DFT results

Within r2SCAN+rVV10, K4AsH in C2/c, monoclinic is found to have a NN K–H separation of 2.86 Å and a NN K–As separation of 3.26 Å.

Cu2HfSe3 in P21/m was studied in r2SCAN+rVV10, where its stiffness coefficient c11 equals 35.3 GPa, its stiffness coefficient c12 equals 18.5 GPa, its stiffness coefficient c13 equals 21.1 GPa, its stiffness coefficient c22 equals 129 GPa, its stiffness coefficient c23 equals 25.3 GPa and its stiffness coefficient c33 equals 74.1 GPa.

Within DFT (r2SCAN), SrAlRuO6 in P312 is found to have an electron effective mass m* of 3.80 m_e.

Sn3MnCs2O8 in R3m, rhombohedral was studied in r2SCAN+U, where its ⟨V_Bader⟩(Cs) equals 35.6 Å^3, its ⟨V_Bader⟩(Mn) equals 10.7 Å^3, its ⟨V_Bader⟩(Sn) equals 10.5 Å^3 and its ⟨V_Bader⟩(O) equals 15.9 Å^3.

Sr2LaRh9 in R-3m was studied in DFT (r2SCAN), where its modulus of rigidity (G) equals 45.6 GPa, its E equals 123 GPa, its lateral contraction ratio ν equals 0.35, its density equals 9.43 g/cm³, its bulk modulus B equals 137 GPa and its universal elastic anisotropy index equals 0.84.

Within DFT (r2SCAN), ZnCoSc2C in P4/mmm, tetragonal is found to have a real permittivity ε′ at 633 nm of 4.2 and an ε″(633 nm) of 12.

Zn3Rh4Ti in P4/mmm, tetragonal was studied in DFT (r2SCAN), where its electronic DOS at the Fermi energy equals 0.34 per eV per atom.

Within DFT (r2SCAN), Bi2Pd8Se in C2/m, monoclinic is found to have an average partial charge on palladium by Bader partitioning of -0.14 e, an average partial charge on bismuth by Bader partitioning of 0.60 e and an average partial charge on selenium by Bader partitioning of -0.08 e.